Simulation summary

A surface Hf atom (bonded to 6 O, and to F of the adsorbate; 1.6 Å below the adsorbate-free surface's top heavy atom; one of 2 alike) beside intact adsorbed TaF5 on OH-terminated m-HfO2(-111) (terminal OH: 2.3 nm⁻², bridging OH: 2.3 nm⁻²) (surface coverage 0.76 nm⁻²) was studied in PBEsol ΔSCF on r²SCAN+rVV10 geometries (remark: its lab check passed, but had no case like this; partly dissociated, with a bond stretched by over 18%; a bond of the surface opens; less sure for a transition metal in a compound), where its hafnium 4f7/2 core-electron binding energy shift (ΔCEBE) from the same level in the substrate equals 0.37 eV.